Sc5Pt6Sn (Immm, orthorhombic) | r²SCAN | formation energy from the elements: -1.2 eV per atom
CoPt3Ge4 (Pm, monoclinic) | r²SCAN (remark: metallic, and in good metals electrons carry most of the heat) | bulk/shear modulus ratio: 2.12 | speed of longitudinal sound waves: 4.47 km/s | vt: 2.40 km/s | mean sound velocity vm: 2.68 km/s | Debye temp.: 320 K | lower limit of lattice thermal conductivity: 0.83 W m-1 K-1
PdSnTe3 (C2/m, monoclinic) | HSE | calculated min. direct gap: 0.91 eV | calculated electronic band gap Eg with SOC included: 0.52 eV | calculated Eg^dir (with SOC): 0.82 eV
Ni2MoGa (P4/mmm, tetragonal) | r²SCAN | formation energy from the elements: -0.2 eV per atom